Within LDA, orthorhombic B3PN2 (space group Cmc2_1) (remark: doubtful: it includes the strain energy of another functional's geometry) is found to have a ΔE_mix vs. P63mc BN and P63mc BP of 396.1 meV atom⁻¹.